Simulation summary

Calculations on tetragonal chromium gallium silicide Cr2Ga3Si (P4mm) with r2SCAN yield an average volume per atom of 15.3 Å^3/atom.
With r2SCAN+rVV10, we obtain for trigonal gallium titanium sulfide Ga3TiS6 (P-31m) an average volume per atom of 20.8 Å^3/atom.